Calculated properties

(001) LiBaCu surface (P4/nmm); DFT-r2SCAN; surface energy 0.2 J m-2
(102) LiAgAl2S4 surface (I-4); DFT-r2SCAN; surface energy 0.7 J m-2
TiSi2O6 (Pbcn), (110) surface; DFT-r2SCAN; surface energy 0.6 J m-2
MgTiGe3O9 (P-1), (2-41) surface; DFT-r2SCAN; surface energy 1.2 J m-2
(201) Zr2Ta2C3 surface (C2/m); DFT-r2SCAN; surface energy 2.5 J m-2
(10-17) KCoO2 surface (R-3m), NM calculation; r²SCAN+U+rVV10; surface energy 1.0 J m-2
(10-14) NpHfC2 surface (R-3m); DFT-r2SCAN; surface energy 1.5 J m-2
(001) Ca3Fe2Te2O12 surface (I41/acd); DFT-r2SCAN; surface energy 1.1 J m-2
Pb3Hf2O10 (Pca21), (150) surface; DFT-r2SCAN; surface energy 1.2 J m-2
Mn2FeRh4Sb (P4/mmm), (113) surface; DFT-r2SCAN; surface energy 1.8 J m-2
(11-23) MnTi3Te6 surface (R-3); DFT-r2SCAN; surface energy 0.3 J m-2
(100) HgAl2SiO6 surface (C2); DFT-r2SCAN; surface energy 1.5 J m-2
(011) Ni5Mn2O8 surface (Immm); DFT-r2SCAN; surface energy 1.8 J m-2
(100) CaPbTe2 surface (I41/amd); r²SCAN+rVV10; surface energy 0.4 J m-2
Pt2In3 (P-3m1), (10-10) surface; DFT-r2SCAN; surface energy 1.0 J m-2
(001) KCuHfSe3 surface (P21/m); DFT-r2SCAN; surface energy 0.2 J m-2